Computed values

formula, symmetry, case, functional, remark, result
Ga2TeS, -, two-dimensional (2D) nanosheet, GLLB-SC, -, hole mass (harmonic mean over directions) 0.230 m_e
Cs2Rb2ZnBi2, R-3m, -, r2SCAN+SOC, -, hole mass (harmonic mean over directions) 1.376 m_e
ZrS2 (zirconium(IV) sulfide), R-3m, "two-dimensional (2D) nanosheet, 3 layers", r2SCAN+D3(BJ)-ATM, -, hole mass (harmonic mean over directions) 0.295 m_e
Sb2OS2 (antimony oxysulfide), Cmc2_1, -, r2SCAN meta-GGA, -, hole mass (harmonic mean over directions) 0.390 m_e; median energy of the optical transitions 3.888 eV
CaPb2Te3, P-3m1, -, DFT-LDA, -, hole mass (harmonic mean over directions) 0.181 m_e
ZrMoO4, I4_1/amd, -, TM, -, hole mass (harmonic mean over directions) 2.050 m_e; largest spin moment on one atom 1.714 μB
Sc2Ag2SnS6, C2/m, -, r2SCAN+rVV10, -, hole mass (harmonic mean over directions) 0.658 m_e
GaAlNP, Pmc2_1, -, OFR2, doubtful: the gap is so narrow that the bands may be inverted, hole mass (harmonic mean over directions) 0.492 m_e
W4MoS6Te4, Cm, "two-dimensional (2D) nanosheet, 2 layers", DFT-LDA, -, hole mass (harmonic mean over directions) 1.941 m_e
Ca4Tl4S4BrCl3, R3m, -, rev-vdW-DF2, -, hole mass (harmonic mean over directions) 0.640 m_e; energy of mixing from CaTlSCl and CaTlSBr in the R3m structure 0.593 meV/atom
SnZnS2, Cm, "two-dimensional (2D) nanosheet, 1 layer", DFT-LDA, -, hole mass (harmonic mean over directions) 0.693 m_e
InAl3Ga2Se5S, Cm, -, r2SCAN+D3(BJ), -, hole mass (harmonic mean over directions) 0.430 m_e; energy of mixing from InGa5Se5S and InAl5Se5S in the Cm structure -20.80 meV/atom